Calculated properties

crystal, space group, system, functional, q_Bader(Si) averaged over 2 atoms 2.1 Å from the defect center [e], q_Bader(O) averaged over 3 atoms 3.0 Å from the defect center [e], Bader charge on a single Si atom at 3.0 Å from the defect centre [e], q_Bader(O) averaged over 4 atoms 3.1 Å from the defect center [e], q_Bader(O) averaged over 2 atoms 3.2 Å from the defect center [e], Bader charge on a single O atom at 3.3 Å from the defect centre [e]
α-quartz SiO2, P3221, "P on O's site, charge -1", r2SCAN meta-GGA, 2.95, -1.63, 3.23, -1.63, -1.62, -1.62